Formula & Space group & System & Method & Remark & Average DOS within approximately ±0.2 eV of the Fermi level [states/eV per atom] \\
\hline
IrCu3Al6 & P3m1 & - & r2SCAN+SOC & - & 0.161 \\
GeSi$_{3}$C$_{3}$Sn & Amm2, #38 & (010) slab, thickness t = 17.2 Å & DFT (PBEsol) & doubtful & 0.226 \\